{"compound": "BaAl4S7", "space_group": "No. 31", "method": "r2SCAN", "highest mode slope [cm-1/GPa]": 6.4, "highest mode Gruneisen parameter": 0.41, "least Gruneisen parameter of modes from 50 cm-1": -0.05, "bulk modulus [GPa]": 35}
{"compound": "GaSiSe", "space_group": "No. 166", "method": "r2SCAN+rVV10", "highest mode slope [cm-1/GPa]": 6.8, "highest mode Gruneisen parameter": 0.46, "least Gruneisen parameter of modes from 50 cm-1": -0.4, "bulk modulus [GPa]": 35}
{"compound": "Er6Cu16Al7", "space_group": "Fm-3m", "method": "r2SCAN", "highest mode slope [cm-1/GPa]": 5.4, "highest mode Gruneisen parameter": 1.71, "bulk modulus [GPa]": 106}
{"compound": "CaNiGa2", "space_group": "Cmcm", "method": "r2SCAN", "highest mode slope [cm-1/GPa]": 3.3, "highest mode Gruneisen parameter": 0.90, "least Gruneisen parameter of modes from 50 cm-1": 0.3, "bulk modulus [GPa]": 63}
{"compound": "Al2GeO", "space_group": "No. 122", "method": "r2SCAN", "highest mode slope [cm-1/GPa]": 7.5, "highest mode Gruneisen parameter": 1.59, "least Gruneisen parameter of modes from 50 cm-1": -3.0, "bulk modulus [GPa]": 98}
{"compound": "MnSO4", "space_group": "Cmcm", "method": "r2SCAN+U", "highest mode slope [cm-1/GPa]": 5.5, "highest mode Gruneisen parameter": 0.28, "least Gruneisen parameter of modes from 50 cm-1": -1.4, "bulk modulus [GPa]": 64}
{"compound": "stannite CuZn2GaSe4", "space_group": "No. 121", "method": "r2SCAN", "highest mode slope [cm-1/GPa]": 5.4, "highest mode Gruneisen parameter": 1.50, "least Gruneisen parameter of modes from 50 cm-1": -1.1, "bulk modulus [GPa]": 67}
{"compound": "Ba2Cu(OH)6", "space_group": "No. 14", "method": "r2SCAN", "highest mode slope [cm-1/GPa]": -8.0, "highest mode Gruneisen parameter": -0.11, "least Gruneisen parameter of modes from 50 cm-1": -0.24, "bulk modulus [GPa]": 51}
{"compound": "Sr2NF", "space_group": "No. 227", "method": "r2SCAN", "highest mode slope [cm-1/GPa]": 6.5, "highest mode Gruneisen parameter": 0.87, "least Gruneisen parameter of modes from 50 cm-1": 0.16, "bulk modulus [GPa]": 62}
{"compound": "Dy6FeTe2", "space_group": "No. 189", "method": "r2SCAN+rVV10", "highest mode slope [cm-1/GPa]": 2.0, "highest mode Gruneisen parameter": 0.61, "least Gruneisen parameter of modes from 50 cm-1": 0.0, "bulk modulus [GPa]": 61}
{"compound": "CaZn2Sb2", "space_group": "No. 164", "method": "r2SCAN+rVV10", "highest mode slope [cm-1/GPa]": 5.2, "highest mode Gruneisen parameter": 1.41, "least Gruneisen parameter of modes from 50 cm-1": 1.4, "bulk modulus [GPa]": 52}
{"compound": "CoAs2O6", "space_group": "P-31m", "method": "r2SCAN+U", "highest mode slope [cm-1/GPa]": 3.9, "highest mode Gruneisen parameter": 0.82, "least Gruneisen parameter of modes from 50 cm-1": 0.2, "bulk modulus [GPa]": 157}
{"compound": "BaV4O9", "space_group": "P2/c", "method": "r2SCAN+U", "highest mode slope [cm-1/GPa]": 5.2, "highest mode Gruneisen parameter": 0.41, "least Gruneisen parameter of modes from 50 cm-1": 0.1, "bulk modulus [GPa]": 78}
{"compound": "AgFeV2O7", "space_group": "No. 2", "method": "r2SCAN+U", "highest mode slope [cm-1/GPa]": 2.2, "highest mode Gruneisen parameter": 0.20, "bulk modulus [GPa]": 87}
{"compound": "B2 LaMg", "method": "r2SCAN", "highest mode slope [cm-1/GPa]": 7.6, "highest mode Gruneisen parameter": 1.30, "least Gruneisen parameter of modes from 50 cm-1": 1.3, "bulk modulus [GPa]": 34}
{"compound": "SrAgF4", "space_group": "No. 140", "method": "r2SCAN", "highest mode slope [cm-1/GPa]": 6.2, "highest mode Gruneisen parameter": 0.94, "least Gruneisen parameter of modes from 50 cm-1": -1.1, "bulk modulus [GPa]": 67}